{"formula": "Sc6CuTe2", "sg": "No. 189", "case": "neutral V(Sc) center (11-fold site), supercell size: 27 atoms", "xc": "GGA-PBEsol", "density of states N(E) averaged over approximately E_F ± 0.4 eV [states/eV per atom]": 1.168}
{"formula": "B11 TiAu", "sg": "P4/nmm", "xc": "r2SCAN meta-GGA", "a [Å]": 3.324, "lattice parameter c [Å]": 6.094, "measured": "a = 3.33 Å (TiCu type (B11), room-temperature phase)"}
{"formula": "Zr3NO", "sg": "No. 148", "xc": "GGA-PBEsol", "V/N [Å^3/atom]": 14}
{"formula": "Sb2SeTe2", "sg": "No. 12", "case": "sheet, 1 monolayer", "xc": "SevenNet-l3i5+D3(BJ) (machine-learned potential)", "heat of formation [eV per atom]": -0.1}
{"formula": "AcBr2I", "sg": "Cmcm", "case": "neutral Br-on-I antisite, 24-atom cell, from the pure elements", "xc": "DFT-LDA", "remark": "doubtful: it includes the strain energy of another functional's geometry", "energy of formation [eV]": -0.3}
{"formula": "LaGaSe2", "sg": "Cmcm", "case": "(110) surface, 8.2 Å film", "xc": "HSE06 hybrid DFT", "remark": "doubtful: it includes the strain energy of another functional's geometry", "E_surf [J/m²]": 0.5}
{"formula": "(11-20) AlNbCN surface", "sg": "No. 156", "case": "t_film = 9.7 Å", "xc": "r2SCAN+SOC", "work function φ [eV]": 3.6}
{"formula": "AlGaTeSe4", "sg": "I-4", "xc": "DFT-LDA", "polycrystalline transverse sound velocity [km/s]": 2.146, "Debye temperature from elastic constants [K]": 243.4}
{"formula": "La3CoGaS7", "sg": "No. 173", "case": "neutral Cu(i) center, supercell size: 24 atoms", "xc": "r2SCAN meta-GGA", "total magnetization of the cell [μ_B]": 5, "largest on-site spin moment [μ_B]": 2.224}
{"formula": "Hf4Zr8Nb4CN15", "sg": "No. 8", "xc": "HISS", "density of states N(E) averaged over approximately E_F ± 0.4 eV [states/eV per atom]": 0.297}
{"formula": "(311) TaW surface", "sg": "No. 227", "case": "t_film = 3.9 Å", "xc": "r2SCAN meta-GGA", "E_surf [J/m²]": 3.4}
{"formula": "germanium(IV) oxide (GeO2)", "sg": "No. 33", "xc": "SevenNet-l3i5+D3(BJ) (machine-learned potential)", "heat of formation [eV per atom]": -1.6, "measured": "GeO2 (phase not stated): formation enthalpy -580 kJ/mol (298 K)"}